| Crystal | Space group | Functional | Heat of formation [eV per atom] |
|---|---|---|---|
| Ti2CrFe4Be | P4/mmm, no. 123 | PBEsol | -0.23 |